Simulation summary

Crystal & Case & Theory & Result \\
\hline
gaseous IF2 & name: iodine difluoride & ωB97M-V//ωB97X-D3(BJ) & I 5p contribution to the hole orbital after ionisation without geometry relaxation 77 %; F 2p contribution to the hole orbital after ionisation without geometry relaxation 22 %; root-mean-square radius of the orbital emptied on vertical ionisation 1.5 Å \\
gaseous IF4 & name: iodine tetrafluoride & ωB97M-V//ωB97X-D3(BJ) & I 5p contribution to the hole orbital after ionisation without geometry relaxation 46 %; F 2p contribution to the hole orbital after ionisation without geometry relaxation 45 %; I 5s contribution to the hole orbital after ionisation without geometry relaxation 7 %; root-mean-square radius of the orbital emptied on vertical ionisation 1.6 Å \\